| Compound | System | Theory | Remark | Result |
|---|---|---|---|---|
| amorphous Al2O3 capped with amorphous ZrO2 | Zr atom (bonded to 1 H at 2.01 Å and 7 O at 2.08 to 2.48 Å; bonded to the added H; 4.9 Å into the amorphous ZrO2 from the interface) at interstitial H (charge -1; 5.2 Å into the amorphous ZrO2 from the interface) in a stack | r²SCAN ΔSCF on HSE06 geometries | atoms' shifts narrowly missed their lab check; one small model of the interface; includes a wider rearrangement of the stack | core-level Zr 3d binding-energy shift (relative to the mean line inside the amorphous ZrO2 without the defect) -0.45 eV |
| amorphous SiO2 capped with amorphous Hf0.5Zr0.5O2 | Zr atom (bonded to 6 O at 2.05 to 2.38 Å; 2.1 Å from the defect's centre; 4.9 Å into the amorphous Hf0.5Zr0.5O2 from the other interface) at an O vacancy (charge -2; 5.6 Å into the amorphous Hf0.5Zr0.5O2 from the interface) in a stack | HSE06 ΔSCF | atoms' shifts narrowly missed their lab check; one small model of the interface; includes a wider rearrangement of the stack | core-level Zr 3d binding-energy shift (relative to the same atom without the defect) -2.22 eV |
| monoclinic zirconium dioxide | Cr replacing Zr, charge +2, atom: Zr with 7 O at 1.98 to 2.86 Å, 4.2 Å from the defect | PBEsol ΔSCF on r²SCAN geometries | such values missed their lab check, which had only other elements; metastable, as the same atoms form a lower defect; the ground state's spin is unsure | core-level Zr 3d binding-energy shift (relative to the perfect crystal) 0.27 eV |